crystal & space group & case & functional & remark & result \\
\hline
copper(I) phosphide & #165 & neutral Cu vacancy (next to 3 P), 24-atom cell, P-rich & RPBE & doubtful: it includes the strain energy of another functional's geometry & defect formation enthalpy ΔH$_{f}$ 0.08 eV \\
Bi$_{3}$SbSe$_{3}$Te$_{3}$ & #8 & - & r2SCAN+D3(BJ) & - & directional harmonic mean hole mass ⟨1/m$_{h}$*⟩⁻¹ 0.143 m₀ \\
Ti2CSi & Pmn21 & - & GGA-PBE & - & near-Fermi-level density of states (DOS, window half-width ≈ 0.2 eV) 0.393 states/eV per atom \\
AlScIn$_{2}$O$_{6}$ & #146 & - & GGA-PBE & doubtful & directional harmonic mean hole mass ⟨1/m$_{h}$*⟩⁻¹ 2.554 m₀ \\
(11$\bar{2}$0) ordered Mg$_{0.2}$Zn$_{0.8}$S surface & #160 & 3.8 Å film & DFT-LDA & - & CBM depth below vacuum 3.49 eV \\
(0 1 0) Pb$_{6}$SeS$_{5}$ surface & #12 & 12.8 Å film & GGA-PBE & - & CBM depth below vacuum 3.44 eV \\
Hg$_{6}$ScZr & #187 & neutral Sc on the Hg site (site 1 of 2), 24-atom cell, from the pure elements & r2SCAN meta-GGA & - & defect formation enthalpy ΔH$_{f}$ -0.47 eV \\
CeTe & - & (110) film, about 8 Å thick, with Y for the outermost Ce & DFT-LDA & - & near-Fermi-level density of states (DOS, window half-width ≈ 0.2 eV) 2.119 states/eV per atom; spin polarization near the Fermi level 55.73 %; highest spin magnetic moment among all atomic sites 0.773 Bohr magnetons \\
(10$\bar{1}$0) 2H-silicon carbide surface & - & 5.4 Å film, hydrogen-capped & HSE06@PBE & - & CBM depth below vacuum 1.21 eV \\
(11$\bar{2}$0) ordered Sn$_{0.5}$Ge$_{0.25}$Si$_{0.25}$ surface & #156 & 8.6 Å film, hydrogen-capped & GGA-PBEsol & - & ionization potential 4.49 eV \\
RuMo & #187 & - & GGA-PBEsol & - & near-Fermi-level density of states (DOS, window half-width ≈ 0.2 eV) 0.902 states/eV per atom; ⟨v$_{F}$⟩ 5.061 10⁵ m/s \\
ordered Ga$_{0.5}$Al$_{0.5}$Sb$_{0.25}$P$_{0.25}$As$_{0.5}$ & #42 & neutral Ga vacancy, 32-atom cell, from the pure elements & SevenNet-l3i5 (machine-learned potential) & - & defect formation enthalpy ΔH$_{f}$ 2.03 eV \\
SnSSe & - & neutral Se on the S site (site 2 of 3) in a sheet, 27-atom cell, from the pure elements & GGA-PBE & doubtful: it includes the strain energy of another functional's geometry & defect formation enthalpy ΔH$_{f}$ 0.09 eV \\
(0 0 1) beta-manganese monoboride surface & - & 8.2 Å film & r2SCAN meta-GGA & doubtful: it includes the strain energy of another functional's geometry & surface energy 3.41 J/m2 \\
ZnCdMgS$_{3}$ & #36 & - & SevenNet-l3i5 (machine-learned potential) & - & B$_{0}$ 57 GPa \\
manganese telluride & #194 & neutral Te vacancy, 32-atom cell & GGA-PBEsol & not the ground state & near-Fermi-level density of states (DOS, window half-width ≈ 0.4 eV) 0.897 states/eV per atom; spin polarization near the Fermi level -30.78 %; net spin magnetic moment per cell 60.85 Bohr magnetons; highest spin magnetic moment among all atomic sites 3.762 Bohr magnetons \\